[r2SCAN] N substituting for O near the a-HfO2/a-InGa3Zn2O8 interface, site in the amorphous HfO2 film, 1.1 Å off interface 1, CN = 3 (Hf) (remark: one site in one model; one charge is only metastable; includes a wider rearrangement of the stack; not converged with the cell's size; the same calculation in HSE06 missed its lab check): E_t − E_v (+4/+3), a-InGa3Zn2O8 = 1.83 eV, E_t − E_v (+3/+2), a-InGa3Zn2O8 = 1.74 eV
[r2SCAN+rVV10] clean rutile SnO2(110), band of the Sn-O stretch of O bonded to Mo and two Sn (3 modes per cell) at the reacting site after the step MoO2Cl2 → MoO2Cl* + Cl*, computational cell 1.3 nm² in area (remark: not checked against measurements; the product may have lower forms; less sure, as it couples to atoms that were held): per-cell infrared absorption intensity for light polarized normal to the surface = 27 km/mol
[HSE06 ΔSCF on r2SCAN+rVV10 geometries] aminated monoclinic HfO2(001), with 3.8 bridging NH2 and 3.8 bridging OH per nm², C atom (bonded to 3 F and C; one of 2 alike) of intact adsorbed hexafluoroacetylacetone (enol), coverage 0.95 per nm² (remark: not checked against measurements; the surface is metastable, as it has a lower form; at best metastable, as a reacted form is lower; a bond of the surface opens): core-level shift of C 1s with respect to the C bonded to 3 F and C in gaseous hexafluoroacetylacetone, averaged over 2 such atoms = -2.56 eV
[PBEsol on r2SCAN+rVV10 geometries] short-circuited Pt(111)/Hf0.5Zr0.5O2(111)/Pt(111) capacitor with the film in the ferroelectric Pca2_1 phase, 6 cation planes thick, ordered alloy, fcc Pt strained to fit the film, abrupt single-domain model, polarization counted from cubic fluorite, with 1 O removed for each outermost cation at its top interface, polarized toward the top interface (remark: not checked against measurements; an electrode reconstructed; the film became polar in the plane at an interface; an electrode reconstructed in the reference capacitor; includes any change in the interface's reconstruction): uncorrected oxygen removal energy at the stoichiometric interface with respect to O2 at 0 K = 3.31 eV per O removed
[HSE06 on r2SCAN geometries] amorphous GaZnO_x (Ga/Zn = 5/1), Ga atom (bonded to 4 O; 3.86 Å from the defect) at an O vacancy with one H 4.0 Å away (charge +1; as H on metal; the missing O was bonded to 3 Ga; the metals nearest to the vacant site are Ga at 1.7 Å, Ga at 2.1 Å, Ga at 2.4 Å, Ga at 3.0 Å and Ga at 3.4 Å) (remark: such values missed their lab check; a learned potential made the glass; includes a lasting rearrangement of the glass; the sign means little, as η is near 1): C_Q (e²qQ/h) of ⁷¹Ga = -19.6 MHz
[RPBE on rescaled r2SCAN geometries] OsAl (space group Pm-3m), free-standing 0.96 nm diameter [100] nanowire, 16 atoms/cell, cell formula Al8Os8 (remark: partly reconstructed from the ideal cut): DOS at E_F = 0.891 states/(eV atom)
[r2SCAN with HSE06 band edges] ScAl7N8 (space group Cm), interstitial Ag, an ordered alloy, in the growth that favours it most, with chemical potentials relative to the elements of 0 eV for Ag (remark: a lower state may be missing; an unsure finite-size correction; not checked against measurements): formation energy at the VBM for charge state +3 = 2.64 eV
[r2SCAN+rVV10] planar-constrained hexagonal h-Zn0.67Mg0.33O doped with Al on 12.5% of cation sites and charge-balanced by 6.25% cation vacancies, zero external stress, random alloy modelled by one Zn23Mg16Al6O48 SQS: Zn effective coordination number = 4.6, d_mean(Zn), bond length = 2.031 Å, Mg effective coordination number = 4.7, d_mean(Mg), bond length = 2.014 Å, Al effective coordination number = 4.4, d_mean(Al), bond length = 1.842 Å